When a Cd-for-In substitution (10-fold site) in BaRh2In9 [P6/mmm, No. 191] (1 in every 18 substituted) is calculated with HISS, the electronic density of states near the Fermi level (within about 0.4 eV) is 0.186 states/eV per atom.
When a neutral missing C atom (site 2 of 4) in MoSi3C4 [P1, No. 1] (periodic cell with 32 atoms) is calculated with GFN1-xTB (tight binding) (remark: doubtful: the cells may differ in a second way, such as a distortion that only some of them made, so their differences needn't come from the stated change), the electronic density of states near the Fermi level (within about 0.4 eV) is 0.283 states/eV per atom.
We ran mBEEF on PtPd4Cu3 [Pmma] and found that its electronic density of states near the Fermi level (within about 0.4 eV) is 0.849 states/eV per atom.
We ran DFT (r2SCAN) on neutral Pt on the Cu site in Ba3Pt7Cu2 [R-3m, No. 166] (periodic cell with 36 atoms) and found that its electronic density of states near the Fermi level (within about 0.4 eV) is 0.436 states/eV per atom.
When a neutral missing In atom (next to 6 As) in In3As2Sb [P-3m1, No. 164] (periodic cell with 24 atoms) is calculated with MS-PBEl, the electronic density of states near the Fermi level (within about 0.4 eV) is 0.498 states/eV per atom.
We ran MVS on an Ag-for-Pd substitution (5-fold site) in Sr2Pd3AlSi4 [C222, No. 21] (1 in every 9 substituted) and found that its electronic density of states near the Fermi level (within about 0.4 eV) is 0.350 states/eV per atom.
When Ba2Pd6SiAs [R-3m, No. 166] is calculated with DFT (r2SCAN), the electronic density of states near the Fermi level (within about 0.4 eV) is 0.344 states/eV per atom.
We ran DFT (PBEsol) on a N-for-O substitution (4-fold site) in Ti3O4 [I4/mmm, No. 139] (1 in every 20 substituted) and found that its electronic density of states near the Fermi level (within about 0.4 eV) is 0.333 states/eV per atom.
We ran vdW-DF-C09 on ZnAl [P4/mmm, No. 123] and found that its electronic density of states near the Fermi level (within about 0.4 eV) is 0.321 states/eV per atom.
We ran DFT (PBEsol) on Ni6Cu3Sn2Sb [P-3m1, No. 164] and found that its electronic density of states near the Fermi level (within about 0.4 eV) is 0.548 states/eV per atom.
We ran DFT (PBEsol) on a Zr-for-U substitution in USbTe [P4/nmm, No. 129] (1 in every 8 substituted) and found that its electronic density of states near the Fermi level (within about 0.4 eV) is 1.944 states/eV per atom, its spin polarization around the Fermi energy is 84.58 %, its total spin magnetic moment of the cell is 18.2 μ_B and its largest single-site spin moment (m_max) is 2.366 μ_B.
When a neutral Hf vacancy in HfSnS2 [R-3m] (36-atom cell) is calculated with SG4, the electronic density of states near the Fermi level (within about 0.4 eV) is 0.340 states/eV per atom.
We ran hybrid DFT (HSE06) on an Ag-for-Pt substitution in Pt2In3 [P-3m1, No. 164] (doped with 5.56% silver) and found that its electronic density of states near the Fermi level (within about 0.4 eV) is 0.197 states/eV per atom.
We ran DFT (r2SCAN) on pyrochlore Ca2Ru2O7 (remark: doubtful: the cells may be in different spin or electronic states, so their differences needn't come from the stated change) and found that its electronic density of states near the Fermi level (within about 0.4 eV) is 0.645 states/eV per atom.
When neutral Cu on the Ru site in RuCuAl6 [P2/m, No. 10] (periodic cell with 32 atoms) is calculated with r2SCAN+rVV10, the electronic density of states near the Fermi level (within about 0.4 eV) is 0.377 states/eV per atom.
We ran BEEF-vdW on Cr2NbMoN4 [P3m1] and found that its electronic density of states near the Fermi level (within about 0.4 eV) is 0.578 states/eV per atom.
We ran HISS on a Sc-for-Ti substitution in HfTiMoSi6 [P2, No. 3] (1 in every 4 substituted) and found that its electronic density of states near the Fermi level (within about 0.4 eV) is 0.210 states/eV per atom.
We ran DFT (r2SCAN) on a Pb-for-vanadium substitution in 1T-vanadium(IV) sulfide (1 in every 9 substituted) and found that its electronic density of states near the Fermi level (within about 0.4 eV) is 0.445 states/eV per atom, its spin polarization around the Fermi energy is 72.93 %, its total spin magnetic moment of the cell is 7.887 μ_B and its largest single-site spin moment (m_max) is 1.358 μ_B.
When a Ta-for-W substitution in WIr3 [Pm-3m, No. 221] (1 in every 8 substituted) is calculated with vdW-DF3-opt2, the electronic density of states near the Fermi level (within about 0.4 eV) is 0.721 states/eV per atom.
We ran DFT (r2SCAN) on Mo15Si2Sb10 [Cm, No. 8] (dopants close together) and found that its electronic density of states near the Fermi level (within about 0.4 eV) is 0.521 states/eV per atom and its binding energy E_b of the defect pair (negative for attraction) is -0.079 eV.
When a Ta-for-Nb substitution (site 1 of 3) in Nb3MoAl2C2 [P3m1, No. 156] (1 in every 12 substituted) is calculated with WC, the electronic density of states near the Fermi level (within about 0.4 eV) is 0.395 states/eV per atom.
We ran DFT (r2SCAN) on a neutral Cu vacancy (next to 3 Au and 9 Cu) in AuCu5 [P-62m] (36-atom cell) and found that its electronic density of states near the Fermi level (within about 0.4 eV) is 0.288 states/eV per atom.
We ran AM05 on a Hf-for-Y substitution in YScSb2 [R-3m, No. 166] (1 in every 7 substituted) and found that its electronic density of states near the Fermi level (within about 0.4 eV) is 0.221 states/eV per atom.
When a neutral missing In atom in Rh2NiInC [P4/mmm, No. 123] (periodic cell with 30 atoms) is calculated with r2SCAN+rVV10, the electronic density of states near the Fermi level (within about 0.4 eV) is 0.449 states/eV per atom.
We ran r2SCAN+SOC on a C-for-S substitution in Y8BTe4S3 [R-3m, No. 166] (1 in every 6 substituted) and found that its electronic density of states near the Fermi level (within about 0.4 eV) is 0.321 states/eV per atom.
When neutral Rh on the Mg site in MgRh2PtB [P4/mmm, No. 123] (periodic cell with 30 atoms) is calculated with optB88-vdW, the electronic density of states near the Fermi level (within about 0.4 eV) is 0.757 states/eV per atom.
When neutral Mg on the La site in MgLa3O [Pm-3m, No. 221] (periodic cell with 40 atoms) is calculated with vdW-DF2, the electronic density of states near the Fermi level (within about 0.4 eV) is 0.930 states/eV per atom.
We ran DFT (r2SCAN) on Zr2WPdSi4 [Pm, No. 6] and found that its electronic density of states near the Fermi level (within about 0.4 eV) is 0.345 states/eV per atom.
We ran DFT (r2SCAN) on a Nb-for-Ti substitution in TiPdGe [P31m, No. 157] (1 in every 9 substituted) and found that its electronic density of states near the Fermi level (within about 0.4 eV) is 0.557 states/eV per atom.
When TiTa2Si2 [P4/mbm, No. 127] is calculated with AM05, the electronic density of states near the Fermi level (within about 0.4 eV) is 0.361 states/eV per atom.
When a Ge-for-Al substitution in Rh2PtAl [I-4m2, No. 119] (1 in every 8 substituted) is calculated with DFT (PBEsol), the electronic density of states near the Fermi level (within about 0.4 eV) is 1.002 states/eV per atom.
We ran DFT (r2SCAN) on a Ni-for-Pd substitution in Rh2PdAl3 [P4/mmm, No. 123] (1 in every 4 substituted) and found that its electronic density of states near the Fermi level (within about 0.4 eV) is 0.352 states/eV per atom.